DFT results

Task: estimate the r2SCAN+U result for Al1 Mg30 Mn1 O32 (P4/mmm).
Answer: number of electrons in occupied 3d states per Mn atom 5.9

Q: What does r2SCAN meta-GGA give for VFeSb (P-3m1)?
A: The number of electrons in occupied 5p states per Sb atom is 3.8 and the barycentre of the filled part of the Sb 5p band referenced to the Fermi energy is -4.43 eV.